Calculated properties

When Zr2MoAu (space group Fm-3m) is calculated with MACE-MPA-0 (machine-learned potential), the speed of sound (longitudinal, polycrystalline) is 4.770 km s⁻¹, the transverse sound velocity vt of the polycrystalline aggregate is 2.246 km s⁻¹ and the θD from the mean sound velocity is 282.5 K.